Eu2(CN2)Cl2 (space group C2/m) was studied in r²SCAN shifted to the HSE06 gap, where its refractive index extrapolated to infinite wavelength equals 1.89, its high-frequency dielectric constant ε_∞ equals 3.58, its refractive index at 589 nm equals 1.96, its Δn (long-wavelength limit) equals 0.212, its 589 nm birefringence equals 0.226 and its reciprocal dispersive power equals 14.